Computed values

When a neutral Si-on-Co antisite (next to 1 Al and 7 Si) in Co3AlSi5 (P-1) (36-atom cell, from the pure elements) is calculated with PET-OMat-S (machine-learned potential), the defect formation enthalpy ΔHf is 1.54 eV.